When Hf10MnSb5 (I422) is calculated with r²SCAN, the G is 61 GPa and the Young's modulus (Y) is 157 GPa.

When defect chalcopyrite ZnGa2Se4 is calculated with r²SCAN, the G is 28 GPa and the Young's modulus (Y) is 69 GPa.

When Y2Co2Pd (I4/mmm) is calculated with r²SCAN, the G is 24 GPa and the Young's modulus (Y) is 66 GPa.

When LiMnPtSn (F-43m) is calculated with r²SCAN, the G is 44 GPa and the Young's modulus (Y) is 117 GPa.

We ran GGA-PBEsol on Sc2ZrFe (Cmcm) and found that its G is 30 GPa and its Young's modulus (Y) is 79 GPa.

When Rb2NaScBr6 (Fm-3m) is calculated with r2SCAN+rVV10, the G is 12 GPa and the Young's modulus (Y) is 31 GPa.

We ran r2SCAN+rVV10 on O1-NiO2 and found that its G is 54 GPa and its Young's modulus (Y) is 134 GPa.

We ran r²SCAN on Mn2Co3Ga (R-3m) and found that its G is 79 GPa and its Young's modulus (Y) is 200 GPa.

When Mn22GaB6 (F-43m) is calculated with r²SCAN, the G is 96 GPa and the Young's modulus (Y) is 223 GPa.

When Mg3BN3 (P63/mmc) is calculated with r²SCAN, the G is 41 GPa and the Young's modulus (Y) is 110 GPa.

When Ti15FeC15N (R-3m) is calculated with r²SCAN, the G is 197 GPa and the Young's modulus (Y) is 471 GPa.

When TaFe2C (I4/mmm) is calculated with r²SCAN, the G is 124 GPa and the Young's modulus (Y) is 314 GPa.

When Ni3VO4(AsO4) (C2/m) is calculated with r2SCAN+U, the G is 73 GPa and the Young's modulus (Y) is 189 GPa.

We ran r²SCAN on CoRhSi (Cmcm) and found that its G is 86 GPa and its Young's modulus (Y) is 228 GPa.

When HfTi2Se4 (Pnnm) is calculated with r2SCAN+rVV10, the G is 58 GPa and the Young's modulus (Y) is 144 GPa.

When Ga2IrO6 (P312) is calculated with r²SCAN, the G is 91 GPa and the Young's modulus (Y) is 237 GPa.